First-principles data

With PET-MAD-S 1.6 (machine-learned potential), we obtain for KAcSn<sub>2</sub>Se<sub>4</sub> (potassium actinium tin selenide) in #139 a maximum zone-centre vibrational frequency of the computational cell of 204.0 cm^-1.
With r²SCAN, we obtain for SrScInO<sub>4</sub> (strontium scandium indium oxide) in #36 a maximum zone-centre vibrational frequency of the computational cell of 657.1 cm^-1 and an alloy formation enthalpy from the Cmcm parent compounds SrSc<sub>2</sub>O<sub>4</sub> and SrIn<sub>2</sub>O<sub>4</sub> of 14.48 meV/atom.
Calculations on Mg3SSeTe in Cm with r²SCAN yield a maximum zone-centre vibrational frequency of the computational cell of 328.8 cm^-1.
With r²SCAN, we obtain for Cd<sub>6</sub>TeS<sub>5</sub> in #1 a maximum zone-centre vibrational frequency of the computational cell of 310.4 cm^-1 and an alloy formation enthalpy from the P3121 parent compounds CdTe and CdS of 27.16 meV/atom.
Calculations on zinc blende beryllium monoxide with AM05 yield a maximum zone-centre vibrational frequency of the computational cell of 911.6 cm^-1.
With HSE06, we obtain for Cs<sub>3</sub>NaMoWO<sub>8</sub> in #156 a maximum zone-centre vibrational frequency of the computational cell of 961.7 cm^-1 and an alloy formation enthalpy from the P-3m1 parent compounds Cs<sub>3</sub>NaMo<sub>2</sub>O<sub>8</sub> and Cs<sub>3</sub>NaW<sub>2</sub>O<sub>8</sub> of 0.024 meV/atom.
Calculations on Zn<sub>7</sub>SeS<sub>5</sub>Te in #8 with HSE06 yield a maximum zone-centre vibrational frequency of the computational cell of 331.6 cm^-1 and an alloy formation enthalpy from the Imm2 parent compounds Zn<sub>7</sub>Se<sub>6</sub>Te and Zn<sub>7</sub>S<sub>6</sub>Te of 2.158 meV/atom.
Calculations on iron dicarbide in #65 (with the lattice vectors of FeB<sub>2</sub>) with PET-OMat-S (machine-learned potential) yield a maximum zone-centre vibrational frequency of the computational cell of 1407 cm^-1.